[vdW-DF3-opt1] Pb3Sn3S2Se4 [P-3m1], (10-10) surface, slab thickness = 3.6 Å: electron affinity = 4.1 eV
[DFT (LDA)] ZnSe [P42/mnm], (100) surface, slab thickness = 10.3 Å: electron affinity = 4.1 eV [experiment: ZnSe (cubic, F-43m): electron affinity 4.09 eV]
[vdW-DF2] SrInN [P4/nmm], (100) surface, 3.8 Å film: electron affinity = 1.7 eV
[r2SCAN+rVV10] Ge2Si2C [Cm], (010) surface, slab thickness = 7.2 Å: electron affinity = 4.8 eV
[HISS] Cd2Hg3S3Se2 [Imm2], (010) surface, 8.5 Å film: electron affinity = 4.4 eV
[DFT-r2SCAN] Sr4CaTe5 [I4/mmm], (110) surface, slab thickness = 6.6 Å: electron affinity = 2.4 eV
[DFT-PBEsol] VOF [P41212], (001) surface, 6.1 Å film: electron affinity = 3.7 eV
[DFT-r2SCAN] Cs2PbF2Cl2 [I4/mmm], (100) surface, slab thickness = 12.2 Å: electron affinity = 1.3 eV
[MS-PBEl] Ba2GeO4 [I4/mmm], (001) surface, slab thickness = 12.9 Å: electron affinity = 0.7 eV
[optB88-vdW] HgGaTeI [P3m1], two-dimensional crystal, 3-layer-thick film (remark: doubtful): electron affinity = 4.0 eV
[WC] In5PAs4 [Imm2], (100) surface, 4.3 Å film: electron affinity = 3.4 eV
[r2SCAN+D3(BJ)] HfZrS2Se2 [Pm], two-dimensional crystal, 1-layer (remark: doubtful): electron affinity = 5.0 eV